Simulation summary

According to r²SCAN+U, Cu6SnO8 [Fm-3m] has a formation enthalpy of -0.99 eV/atom.